DFT results

monoclinic HfO2 (P21/c), Ir on Hf's site, charge +2, spin 3/2, about C1 symmetry, nucleus: O with 1 Ir at 1.99 Å and 3 Hf at 2.21 to 2.40 Å, 1.99 Å from the atom with the most spin | r2SCAN on HSE06 geometries (remark: the ground state is unsure; in a test radical the isotropic part was over 25% off the all-electron value) | isotropic ¹⁷O hyperfine coupling a -7.14 MHz | axial ¹⁷O hyperfine coupling b (A∥ = a + 2b) 4.20 MHz
corundum (alumina), Mg_Al-C_Al complex, charge +3, spin 3/2, about C1 symmetry, nucleus: O with 4 Al at 1.88 to 2.07 Å, 4.46 Å from the atom with the most spin | DD-PBE0 on HSE06 geometries (remark: the ground state is unsure) | isotropic ¹⁷O hyperfine coupling a -11.1 MHz | axial ¹⁷O hyperfine coupling b (A∥ = a + 2b) -11.7 MHz | quadrupole coupling eQVzz/h of ¹⁷O -1.81 MHz | net spin on the atom (in its Voronoi cell) 0.202 electrons
m-zirconia, Vac_O-Sr_Zr complex, charge +1, spin 1/2, on the O site with 3 Zr at a mean 2.09 Å, about C1 symmetry, nucleus: O with 3 Zr at 2.10 to 2.19 Å, 1 O at 2.24 Å and 1 Sr at 2.40 Å, 2.24 Å from the atom with the most spin | DD-PBE0 on HSE06 geometries (remark: this charge is never the stable one) | isotropic ¹⁷O hyperfine coupling a -31.1 MHz | axial ¹⁷O hyperfine coupling b (A∥ = a + 2b) -35.0 MHz | quadrupole coupling eQVzz/h of ¹⁷O -2.71 MHz | net spin on the atom (in its Voronoi cell) 0.207 electrons
B1 magnesium oxide, Ag_Mg, charge 0, spin 1/2, about D4h symmetry, nucleus: O with 5 Mg at 1.99 to 2.12 Å and 1 Ag at 2.26 Å, 2.26 Å from the atom with the most spin, mean of 4 alike | r2SCAN on HSE06 geometries (remark: in a test radical the isotropic part was over 25% off the all-electron value) | isotropic ¹⁷O hyperfine coupling a -13.7 MHz | axial ¹⁷O hyperfine coupling b (A∥ = a + 2b) -8.30 MHz
β-gallium oxide, Vac_O-Zn_Ga complex, charge 0, spin 1/2, on the O site with 3 Ga at a mean 1.91 Å and the Ga site with 6 O at a mean 2.00 Å, about C1 symmetry, nucleus: O with 3 Ga at 1.88 to 2.03 Å and 1 Zn at 2.16 Å, 4.27 Å from the atom with the most spin | r2SCAN on HSE06 geometries (remark: this charge is never the stable one; in a test radical the isotropic part was over 25% off the all-electron value) | isotropic ¹⁷O hyperfine coupling a -19.2 MHz | axial ¹⁷O hyperfine coupling b (A∥ = a + 2b) -1.99 MHz
alpha-quartz germanium dioxide, Vac_O-Y_Ge complex, charge 0, spin 1/2, about C1 symmetry, nucleus: O with 2 Ge at 1.72 to 1.76 Å, 5.28 Å from the atom with the most spin | r2SCAN on HSE06 geometries (remark: this charge is never the stable one; in a test radical the isotropic part was over 25% off the all-electron value) | isotropic ¹⁷O hyperfine coupling a -3.44 MHz | axial ¹⁷O hyperfine coupling b (A∥ = a + 2b) -1.15 MHz
HZO (HfZrO4) (Pc), W_Hf-Al_Zr complex, polar orthorhombic phase, Hf and Zr in alternate (001) planes, charge -3, spin 1, about C1 symmetry, nucleus: O with 1 Al at 1.83 Å, 1 W at 2.09 Å and 1 Zr at 2.12 Å, 2.09 Å from the atom with the most spin | r2SCAN on HSE06 geometries (remark: in a test radical the isotropic part was over 25% off the all-electron value) | isotropic ¹⁷O hyperfine coupling a -9.95 MHz | axial ¹⁷O hyperfine coupling b (A∥ = a + 2b) -4.40 MHz
tetragonal hafnium silicate (HfSiO4) (I4_1/amd), Fe_Hf, charge +1, spin 7/2, about C1 symmetry, nucleus: O with 1 Si at 1.61 Å and 1 Hf at 2.20 Å, 2.43 Å from the atom with the most spin | PBEsol on HSE06 geometries (remark: not a gapped ground state in this method) | isotropic ¹⁷O hyperfine coupling a -9.10 MHz | axial ¹⁷O hyperfine coupling b (A∥ = a + 2b) -6.73 MHz | quadrupole coupling eQVzz/h of ¹⁷O 4.08 MHz | net spin on the atom (in its Voronoi cell) 0.389 electrons
zincite (zinc oxide), Sn_Zn-Ag_Zn complex, charge +2, spin 1/2, about C1 symmetry, nucleus: O with 3 Zn at 1.95 to 2.00 Å and 1 Ag at 2.03 Å, 2.03 Å from the atom with the most spin | r2SCAN on HSE06 geometries (remark: in a test radical the isotropic part was over 25% off the all-electron value) | isotropic ¹⁷O hyperfine coupling a -30.7 MHz | axial ¹⁷O hyperfine coupling b (A∥ = a + 2b) -28.4 MHz
tetragonal SrTiO3 (I4/mcm), Mn on Ti's site, charge -2, spin 5/2, about Ci symmetry, nucleus: O with 1 Ti at 1.81 Å, 1 Mn at 2.08 Å and 4 Sr at 2.66 to 2.85 Å, 2.08 Å from the atom with the most spin, mean of 6 alike | DD-PBE0 on HSE06 geometries (remark: some of the distortion may be the host's own) | isotropic ¹⁷O hyperfine coupling a -9.94 MHz | axial ¹⁷O hyperfine coupling b (A∥ = a + 2b) -1.00 MHz | net spin on the atom (in its Voronoi cell) 0.045 electrons
bixbyite indium oxide, Ir_In, charge +2, spin 1, on the In site with 6 O at a mean 2.18 Å, about Ci symmetry, nucleus: O with 1 Ir at 1.91 Å and 3 In at 2.27 to 2.40 Å, 1.91 Å from the atom with the most spin, mean of 2 alike | DFT-HSE06 | isotropic ¹⁷O hyperfine coupling a -9.08 MHz | axial ¹⁷O hyperfine coupling b (A∥ = a + 2b) 9.76 MHz | quadrupole coupling eQVzz/h of ¹⁷O -3.44 MHz | field-gradient asymmetry η 0.34 | net spin on the atom (in its Voronoi cell) 0.228 electrons | net s spin on the atom (in its PAW sphere) 0.004 electrons
alpha-quartz silica, Zr_Si-C_Si complex, charge +1, spin 1/2, about C1 symmetry, nucleus: O with 2 Si at 1.60 to 1.63 Å, 2.52 Å from the atom with the most spin | DFT-HSE06 | isotropic ¹⁷O hyperfine coupling a -2.97 MHz | axial ¹⁷O hyperfine coupling b (A∥ = a + 2b) -11.6 MHz | quadrupole coupling eQVzz/h of ¹⁷O -4.99 MHz | field-gradient asymmetry η 0.50 | net spin on the atom (in its Voronoi cell) 0.060 electrons | net s spin on the atom (in its PAW sphere) 0.001 electrons